Q: What does EV93 give for Ba2LaFe3O9 [P-3m1]?
A: The N(E) within ~0.4 eV of EF is 0.317 states/eV per atom, the spin polarization near the Fermi level is -33.40 % and the max. atomic spin moment ms is 3.221 μ_B.

Task: estimate the r²SCAN+SOC result for Ba4AgZn3 [Pmm2, #25].
Answer: N(E) within ~0.4 eV of EF 0.917 states/eV per atom

Q: What does DFT-PBEsol give for a Ru substitutional on Nb in Hf2ZrNbN4 [Pmm2, #25] (1-in-4 replacement)?
A: The N(E) within ~0.4 eV of EF is 0.328 states/eV per atom.

Q: What does BLYP give for SrLa2Ir6Si6 [Fmmm, #69]?
A: The N(E) within ~0.4 eV of EF is 0.366 states/eV per atom.

Q: What does MS1 give for Co4CuAl5 [C2/m, #12]?
A: The N(E) within ~0.4 eV of EF is 0.507 states/eV per atom.

Q: What does mBEEF give for Y6Cu6Te2Se [P-62m, #189]?
A: The N(E) within ~0.4 eV of EF is 0.613 states/eV per atom.

Task: estimate the r²SCAN+rVV10 result for MnCo3Ga2 [Cmmm, #65].
Answer: N(E) within ~0.4 eV of EF 0.677 states/eV per atom, spin polarization near the Fermi level -6.77 % and max. atomic spin moment ms 3.354 μ_B

Task: estimate the r²SCAN+rVV10 result for a neutral missing C atom (next to 6 V) in V3MnGa2C2 [P3m1, #156] (calculated in a cell of 32 atoms).
Answer: N(E) within ~0.4 eV of EF 0.531 states/eV per atom, spin polarization near the Fermi level -10.00 % and max. atomic spin moment ms 2.759 μ_B